Calculated properties

* bond scission of adsorbed CHCHCCH that gives CHCCHC* and H* on rhodium (100): rev-vdW-DF2 (remark: not checked against measurements) reaction energy relative to isolated adsorbed species, without coadsorbate interactions 0.10 eV
* reaction Al(C2H5)(acac)* → Al(acac)* + C2H5* on Al/Ru-terminated RuAl(110), acac: acetylacetonate: r2SCAN+rVV10//rev-vdW-DF2 (remark: this method puts whole depositions too far uphill; the slab's lower magnetic state isn't used) reaction energy relative to isolated adsorbed species, without coadsorbate interactions 0.23 eV
* the reaction H2O* + O* → 2 OH* on Ir(100): optB88-vdW//rev-vdW-DF2 (remark: not checked against measurements) reaction energy relative to isolated adsorbed species, without coadsorbate interactions -0.47 eV
* OH-terminated α-cristobalite SiO2(101) with 4.9 OH nm⁻² as single silanols, reaction O-Pd(acac)* + N2H4 → O-Pd(NHNH2)* + Hacac (co-reactant's ligand exchange; following O-H* + Pd(acac)2 → O-Pd(acac)* + Hacac; the grafted Pd is bonded to one O and one OH of the surface), 1.63 nm² cell: HSE06-D3(BJ)//r2SCAN+rVV10 with a ωB97M-V cluster correction (remark: not checked against measurements) E(adsorbed products before desorption) − E(separated reactants) 0.01 eV
* *CH3OH → *CH3O + *H on CH2CHCH2*-precovered Mo(321), 2.7 CH2CHCH2* nm⁻², 1.11 nm² cell: optB88-vdW//rev-vdW-DF2 (remark: not checked against measurements; the layer rearranges into a higher form than its reference, and a lower one may exist) reaction energy relative to isolated adsorbed species, without coadsorbate interactions -1.70 eV
* H scission step AlH3(N(CH3)3)* → AlH2(N(CH3)3)* + H* on the Al termination of Ni2Al3(10-11): r2SCAN+rVV10//rev-vdW-DF2 (remark: this method puts whole depositions too far uphill) reaction energy relative to isolated adsorbed species, without coadsorbate interactions 0.17 eV
* Ru(10-10) with 6.5 Cl per nm² on its terrace, etch step *RuO2 + *Cl → RuO2Cl(g) (the Ru is an adatom, and takes Cl from the terrace), 0.92 nm² cell: RPBE//r2SCAN+rVV10 (remark: not checked against measurements; its electronic state is in doubt; r2SCAN+rVV10's magnetism here may be an artefact; the open-shell product is less sure) energy of reaction with the products at infinite separation 2.81 eV, desorption energy (E_des) of the gas-phase product 3.00 eV